r²SCAN gives MgNi4P2 (space group P42/mnm) a cell volume per atom of 12.0 Å3/atom.

r2SCAN+rVV10 predicts that a (112)-oriented surface of ordered Mg0.5Cd0.5Te (space group P-4m2) has an E_surf of 0.42 J/m^2.

r²SCAN gives Mn2SnO6 (space group P4_2/mnm) a crystal density of 5.91 g/cm³, an energy above the convex hull of competing phases of 54 meV atom⁻¹ and a cohesive energy Ec of 4.88 eV/atom.

r2SCAN+rVV10 gives Ag2HgSnTe4 (space group I-42m) (remark: with most of the surface rearranged) a Wulff shape elongation of 1, an ECS flatness of 1.14, a Wulff area fraction of the main facet family of 49 %, a weighted surface energy of the Wulff shape of 0.36 J/m^2, a 5 nm particle formation energy of -0.044 eV/atom and a degree of sphericity of the equilibrium crystal habit of 0.93.

r²SCAN gives ZnAl2SnAs4 (space group I-4) an E_form of -0.44 eV/atom.

r2SCAN+rVV10 predicts that RuVO2F6 (space group Amm2) has a cell volume per atom of 11.7 Å3/atom.

G0W0 from r2SCAN predicts that NaBC (space group P63/mmc) has a theoretical smallest direct gap from G0W0 with spin-orbit coupling of 2.10 eV and a theoretical Eg,dir − Eg (G0W0+SOC) of 0.13 eV.

HSE predicts that KGaSe2 (space group I4/mcm) has a theoretical bandgap of 3.00 eV.

r2SCAN+U+rVV10 predicts that a (01-18)-oriented surface of CaNi4O8 (space group R-3m) has an E_surf of 0.99 J/m^2.

r2SCAN+rVV10 predicts that ordered MgTe0.25Se0.75 (space group P4/nmm) has an E_form of -1.33 eV/atom.

r²SCAN predicts that cubic barium titanate has a magnetic moment of 0.00 μ_B/atom.

HSEsol gives W2FeOsGe2 (space group P-4m2) a theoretical Eg^dir of 1.13 eV, a theoretical E_gap with SO coupling of 0.38 eV, a crystal density of 13.62 g/cm³ and an energy above the convex hull of competing phases of 270 meV atom⁻¹.